PdCo₄Sc [P6̄m2] by r2SCAN → density 7.70 g/cm³, energy above competing phases 198 meV/atom, cohesive energy 4.61 eV/atom, states at Fermi level 0.91 per eV per atom